When the reaction O-[C6H12BO2]* + MoO2Cl2 → O-MoOCl2(O[C6H12BO2])* at a full inhibitor layer of pinacolborane (bound by HBpin + H* → BC6H12O2* + H2; 2.8 per nm²), less one molecule per cell, on amorphous SiO2 with 4.1 OH/nm² (simulation cell cross-section 1.45 nm²) is calculated with r2SCAN+rVV10 (remark: one patch of a glass that a learned potential made; the slab has a lower form), the shorter reacting B–O bond distance at the saddle point is 1.47 Å, the longer forming-or-breaking B-O distance at the TS is 1.86 Å and the Mo–O distance of the forming or breaking bond in the activated complex is 2.11 Å.